r²SCAN+rVV10 gives the etch step *PtCl3 + *Cl → PtCl4(g) (the Pt is an adatom, and takes Cl from the terrace) on Pt(111) with 3.7 Cl per nm² on its terrace (1.07 nm² cell) (remark: not checked against measurements; its electronic state is in doubt; the open-shell product is less sure) an overall reaction energy to the desorbed products of 4.69 eV, a ΔE_des of the gaseous product of 4.60 eV and an E_des of the product from its lowest-energy adsorbed state found of 4.83 eV.
optB88-vdW//r²SCAN+rVV10 gives the reaction Hf(NMe2)4 → Hf(NMe2)3* + NMe2* (Hf(NMe2)4 = tetrakis(dimethylamido)hafnium) at a full inhibitor layer of isopropanol (bound by iPrOH → C3H7O* + ½ H2; 3.8 per nm²), less one molecule per cell, on bare Ru(0001) (1.57 nm² cell) (remark: not checked against measurements; the inhibitors move aside, over an unknown barrier) an energy change of reaction from isolated reactants to adsorbed products of 0.26 eV.
HSE06-D3(BJ)//r²SCAN+rVV10 gives the reaction pyrrole → NC4H4* + H* (by N-H scission, opening one of the surface's Si-O bonds) on amorphous SiO2 with 4.1×10¹⁴ OH/cm² (cell footprint 1.45 nm²) (remark: not checked against measurements; one patch of a glass that a learned potential made; the slab has a lower form) an energy change of reaction from isolated reactants to adsorbed products of -0.01 eV.
RPBE//r²SCAN+rVV10 predicts that the reaction SiH2(g) → SiH2* (addition to dangling bonds; the Si atom bridges the two sites) at the two atoms of one dimer (bare Ge and bare Ge) on otherwise Cl-saturated Ge(001)(2×1) (cell cross-section 2.56 nm² parallel to the surface) (remark: not checked against measurements; a structure isn't fully relaxed) has a reaction energy from separated reactants to product of -2.39 eV.
RPBE//rev-vdW-DF2 gives the formation of Mo(NH)I* and I* from Mo(NH)I2* on the Mo/N-terminated β-Mo2N(001) slab (remark: this method puts whole depositions too far uphill; the program warned about an electronic state) a ΔE_rxn (species adsorbed separately) of -0.51 eV.
RPBE//rev-vdW-DF2 predicts that splitting of chemisorbed SiHCl2 into adsorbed SiHCl and a chlorine adatom on Si-terminated C54-type TiSi2(111) (remark: not checked against measurements) has a ΔE_rxn (species adsorbed separately) of -0.09 eV.
RPBE//r²SCAN+rVV10 predicts that the reaction Si(nPr)(OMe)3 → Si(nPr)(OMe)2* + OMe* (Si(nPr)(OMe)3 = trimethoxy(propyl)silane) on bare Cu(111) (1.48 nm² cell) (remark: not checked against measurements) has a reaction energy to the adsorbed products relative to the separated reactants (annealed surface) of 1.86 eV.
rev-vdW-DF2 gives the reaction C2H4* → CH2CH* + H* on Ni-terminated δ-Ni2Si(100) (axes b < a < c) (remark: not checked against measurements) a ΔE_rxn (species adsorbed separately) of 0.50 eV.
RPBE//rev-vdW-DF2 gives c-[C(CHCH3)CHCHCHCH]* + O* → c-[C(CHCH2)CHCHCHCH]* + OH* on Rh(111) (remark: not checked against measurements) a ΔE_rxn (species adsorbed separately) of 0.34 eV.
rev-vdW-DF2//r²SCAN+rVV10 predicts that the reaction AsH2* → AsH* + H* (decomposition of an adsorbed fragment; the group's H moves to a surface Si atom that is bonded to its site, and its As atom bonds to a surface Si atom that is bonded to its site) at neighbouring atoms of two dimers in one row (Si-AsH2 and Si-H) on Si(001)-(2×1) with no spectator adsorbates around the reaction site (cell cross-section 2.36 nm² parallel to the surface) (remark: not checked against measurements; the reference surface isn't in its lowest form) has a ΔE_r to the product at the lowest-energy site found of -1.38 eV.
r²SCAN+rVV10//rev-vdW-DF2 gives *CCHCHC(O)CHC → *CCHC(O)CHCC + *H over Mo(110) (remark: not checked against measurements) a ΔE_rxn (species adsorbed separately) of -0.15 eV.
optB88-vdW//rev-vdW-DF2 predicts that the reaction HCO* → CO* + H* on Al/Rh-terminated RhAl(110) (remark: not checked against measurements) has a ΔE_rxn (species adsorbed separately) of -0.91 eV.
rev-vdW-DF2 gives the reaction cyclo[CH2CH2CH2CH2CHCH]* → cyclo[CH2CH2CH2CHCHCH]* + H* on Si-terminated tetragonal MoSi2(112) (remark: not checked against measurements) a ΔE_rxn (species adsorbed separately) of -0.17 eV.
RPBE//rev-vdW-DF2 gives the dissociation of adsorbed Ta(HBr)(NH) to adsorbed Ta(NH) and HBr on N-terminated ε-TaN(10-11) (remark: this method puts whole depositions too far uphill) a ΔE_rxn (species adsorbed separately) of 0.02 eV.
rev-vdW-DF2 on r²SCAN+rVV10 geometries predicts that the reaction Si-CH3 + H2O → Si-OH + CH4 of one molecule with one Si-CH3 bond in carbon-doped oxide (SiCOH) with one CH3 per Si (amorphous Si22C22O33H66 model) (lowest among the bonds of this kind examined) (remark: the same calculation in r2SCAN+rVV10 missed its lab check on reaction energies; the glass is a bond-switching model) has a reaction energy (relative to the gas-phase molecule and pristine glass, by-product in the gas phase, negative if exothermic) of -1.30 eV.
r²SCAN+rVV10 predicts that the reaction N-H* + MoCl5 → N-MoCl4* + HCl at a full inhibitor layer of butylamine (bound by BuNH2 → C4H11N*; 1.7 per nm²), less one molecule per cell, on non-crystalline Si3N4 with 4.3 surface NH2 and 4.3 surface NH per square nanometer (cell footprint 1.16 nm²) (remark: not checked against measurements; its edge-sharing tetrahedra may be unusually reactive; one patch of a glass that a learned potential made; the separated products may be too high; the slab has a lower form) has an overall reaction energy, separated reactants to separated products of -0.83 eV.
rev-vdW-DF2 predicts that H atom transfer from adsorbed SiH2I to the Si-terminated TaSi2(10-12) surface, leaving SiHI* (remark: not checked against measurements) has a ΔE_rxn (species adsorbed separately) of -0.34 eV.
optB88-vdW//rev-vdW-DF2 predicts that *CH2 → *CH + *H over W(110) (remark: not checked against measurements) has a ΔE_rxn (species adsorbed separately) of -0.86 eV.
r²SCAN+rVV10//rev-vdW-DF2 gives the step in which adsorbed TiF4 and adsorbed AlH2 react to give adsorbed AlH2F and adsorbed TiF3 on Al-terminated Al3Ti(110) (remark: this method puts whole depositions too far uphill; may include the slab's own magnetism) a ΔE_rxn (species adsorbed separately) of 0.35 eV.
r²SCAN+rVV10//rev-vdW-DF2 gives the elementary step Ir(CH2CHCH2)(CO)3* → Ir(CO)3* + CH2CHCH2* on IrAl(110) with mixed Al/Ir termination (remark: this method puts whole depositions too far uphill) a ΔE_rxn (species adsorbed separately) of -0.47 eV.
HSE06-D3(BJ)//r²SCAN+rVV10 gives the reaction O-H* + MoOCl4 → O-MoOCl3* + HCl at a full inhibitor layer of aniline (bound by aniline + OH* → C6H6N* + H2O; 4.5 per nm²) on amorphous Al2O3 with 7.2 OH per nm² (1.11 nm² cell) (remark: not checked against measurements; one patch of a glass that a learned potential made; the slab has a lower form) an overall reaction energy, separated reactants to separated products of 1.65 eV.
optB88-vdW//rev-vdW-DF2 predicts that the elementary step CH3CHCH2* → CH2CHCH2* + H* on O-covered Ir(211) with 3.7 preadsorbed O atoms per nm² (1.09 nm² of surface per periodic cell) (remark: not checked against measurements) has a ΔE_rxn (species adsorbed separately) of -0.24 eV.
RPBE//rev-vdW-DF2 gives the reaction Al(CH3)2Cl2* + ScCl2* → Al(CH3)Cl2* + Sc(CH3)Cl2* on Al/Sc-terminated Al3Sc(111) (remark: this method puts whole depositions too far uphill) a ΔE_rxn (species adsorbed separately) of -0.15 eV.
RPBE//rev-vdW-DF2 gives Ti(NH3)F3(a) → Ti(NH2)F3(a) + H(a) on TiN(100)-N/Ti (remark: this method puts whole depositions too far uphill) a ΔE_rxn (species adsorbed separately) of -0.56 eV.
optB88-vdW//rev-vdW-DF2 predicts that CHOH(a) → COH(a) + H(a) on CoSi(100)-Co/Si (remark: not checked against measurements) has a ΔE_rxn (species adsorbed separately) of 0.52 eV.
r²SCAN+rVV10//rev-vdW-DF2 gives Br atom transfer from adsorbed Al(CH3)BrCl to the Al-terminated Al3Ta(110) surface, leaving Al(CH3)Cl* (remark: this method puts whole depositions too far uphill) a ΔE_rxn (species adsorbed separately) of 0.45 eV.
rev-vdW-DF2 gives the surface reaction Al(CH3CH(CH3)O)Cl2(ads) → Al(CH3CH(CH3)O)Cl(ads) + Cl(ads) on Al-terminated γ-TiAl(110) (remark: this method puts whole depositions too far uphill) a ΔE_rxn (species adsorbed separately) of 0.28 eV.
r²SCAN on r²SCAN+rVV10 geometries predicts that the reaction Si-O + H2O → Si-OH + H-O of one molecule with one Si-O bond in porous low-k organosilicate glass (SiCOH) with two methyl groups per three Si atoms (simulated as Si27C18O45H54) (lowest among the bonds of this kind examined) (remark: the same calculation in r2SCAN+rVV10 missed its lab check on reaction energies; the glass is a bond-switching model) has an energy of the product minus that of the free molecule plus the empty glass of -0.33 eV.
r²SCAN+rVV10//rev-vdW-DF2 predicts that the surface step NH2* + O* → NH* + OH* on the (0001) face of cobalt (remark: not checked against measurements) has a ΔE_rxn (species adsorbed separately) of -0.19 eV.
RPBE//rev-vdW-DF2 gives the reaction Pt(cyclo[C(CH2)CHCHCHCH])* → Pt* + cyclo[C(CH2)CHCHCHCH]* on Si-terminated PtSi(011) (axes b < a < c) (remark: this method puts whole depositions too far uphill) a ΔE_rxn (species adsorbed separately) of 0.50 eV.
rev-vdW-DF2//r²SCAN+rVV10 predicts that the reaction O-H* + Hf(NEtMe)4 → O-Hf(NEtMe)3* + HNEtMe (first ligand exchange) on hydroxylated monoclinic HfO2(001), with 7.6 bridging OH per nm² (1.06 nm² cell) (remark: not checked against measurements) has a reaction energy ΔE, separated reactants → separated products of -1.69 eV, an energy of the separated products relative to the separated reactants, at the best site found of -2.35 eV, a pre-desorption reaction energy, from separated reactants to adsorbed products of -2.18 eV and an energy of desorption of the gaseous product of 0.49 eV.